| Crystal | Symmetry | Case | Method | Remark | Result |
|---|---|---|---|---|---|
| La2ScTe2S2 | I4/mmm | (100) surface, 11.9 Å film | hybrid DFT (HSE06) | doubtful | near-Fermi-level density of states (DOS, window half-width ≈ 0.2 eV) 0.302 states/eV per atom |
| Ni$_8$PdFeMn$_2$ | Amm2 | Vac$_{\mathrm{Ni}}$[0] (site 3 of 5), 24 atoms/cell | hybrid DFT (HSE06) | doubtful: the cells may be in different spin or electronic states, so their differences needn't come from the stated change | near-Fermi-level density of states (DOS, window half-width ≈ 0.4 eV) 0.261 states/eV per atom; spin polarization P close to the Fermi level -15.92 %; total spin magnetic moment of the cell 34.95 μB; highest spin moment of any atom 4.067 μB |